Computed values

Crystal  Case  Method  Remark  Result
tetragonal (P4mm) BaTiO3(001) sandwiched between short-circuited Fe(001) electrodes  16 cation planes thick, ending in TiO2 below and BaO above, bcc Fe strained to fit the film, abrupt single-domain model, polarized away from the top interface, reached by spontaneous reversal from the opposite polarity, at the interface that the polarization points away from  r2SCAN+rVV10  not checked against measurements  distance between the film's outermost cation plane and the first electrode plane 2.51 angstrom; interface-plane rumpling on the electrode side 0.55 angstrom; areal Bader charge density of the nearer half of the electrode 1.30 e/nm²; mean magnetic moment in the electrode's first plane 3.00 μB; mean Bader charge q_Bader of the film's outermost O -1.33 e; signed distance from the film's outermost cation plane to its outermost oxygen atom (outward positive) 0.31 angstrom
metal-ferroelectric-metal stack of (111)-oriented Pca2_1 Hf0.5Zr0.5O2 and Pt(111) electrodes at zero bias  6 cation planes thick, ordered alloy, fcc Pt strained to fit the film, abrupt single-domain model, polarization counted from cubic fluorite, with 1/2 N added for each outermost cation at its top interface, polarized toward the top interface, at the interface that the polarization points away from  r2SCAN+rVV10  not checked against measurements; an electrode reconstructed  distance between the film's outermost cation plane and the first electrode plane 3.00 angstrom; interface-plane rumpling on the electrode side 0.15 angstrom; areal Bader charge density of the nearer half of the electrode 0.29 e/nm²; mean Bader charge q_Bader of the film's outermost O -1.21 e; signed distance from the film's outermost cation plane to its outermost oxygen atom (outward positive) 1.08 angstrom
a shorted capacitor of polar (Pca21) Hf0.5Zr0.5O2 (001) between Ti-ended TiN(111) electrodes  8 cation planes thick, ordered alloy, rock-salt TiN strained to fit the film, abrupt single-domain model, polarization counted from cubic fluorite, with Ta in place of all the outermost cations and 1/2 O added for each outermost cation at its top interface, polarized away from the top interface, at the interface that the polarization points toward  r2SCAN+rVV10  not checked against measurements; the film became distorted at an interface; the film reconstructed here  distance between the film's outermost cation plane and the first electrode plane 2.64 angstrom; interface-plane rumpling on the electrode side 0.18 angstrom; areal Bader charge density of the nearer half of the electrode 5.95 e/nm²; mean Bader charge q_Bader of the film's outermost O -1.41 e; signed distance from the film's outermost cation plane to its outermost oxygen atom (outward positive) 1.55 angstrom